| Formula | Space group | Case | Theory | Remark | Result |
|---|---|---|---|---|---|
| Mn2Lu3Si3 | Cmcm, No. 63 | - | r2SCAN | - | density ρ 8.14 g/cm³; energy relative to competing phases -4 meV/atom; atomization energy per atom 4.90 eV atom⁻¹; Fermi-level density of states 0.58 per eV per atom |
| AuBaAs | P6_3/mmc, No. 194 | - | HSEsol | - | mean atomic volume 26.5 Å³/atom |
| Cr2Se3 | P-31c, No. 163 | (0001)-oriented surface | r2SCAN | - | surface formation energy 0.62 J m⁻² |
| Ni2BaSiO6 | R-3m, No. 166 | - | r2SCAN+U | the magnetic order is undecided | absolute spin polarisation at the Fermi level 51 % |